First-principles data

Within r2SCAN + Kubo-Greenwood on PBEsol geometries, anti-site disordering in orthorhombic Cu₃Al (No. 59) (long-range order parameter 0.00, where 1 is ordered and 0 random, atoms at rest, averaged over directions) (remark: not checked against measurements; over 15% unsure, as the sampled cells differ) is found to have a residual electrical resistivity of 24.8 μΩ-cm. the gas-phase reaction Si(NHEt)(OMe)3 → Si(NH2)(OMe)3 + C2H4 was studied in PBE0-D3(BJ) (remark: not checked against measurements), where its reaction enthalpy at 298 K equals 81.5 kJ mol⁻¹ and its entropy of reaction at 298 K and 1 bar equals 165 J/(mol K). A B atom (bonded to 4 H and B) of intact adsorbed B2H6 on bare RuAl(110) surface (coverage 1.00 per nm²) was studied in r2SCAN on r2SCAN+rVV10 geometries (remark: at best metastable, as a reacted form is lower; a charge-transfer final state, so the main line may lie higher), where its atoms-in-molecules (AIM) charge on B with the core vacancy present and its charge counted equals -0.23 e and its Bader electrons gained by the adsorbate upon core-hole creation (overestimates the charge transfer) equals 0.81. N(CH₃)₂ loss from Si(CH₃)₃(N(CH₃)₂)* to give Si(CH₃)₃* + N(CH₃)₂* on tungsten (110) was studied in RPBE//rev-vdW-DF2 (remark: only an estimate, as no saddle converged), where its transition-state energy relative to the gas-phase reactant equals 1.49 eV.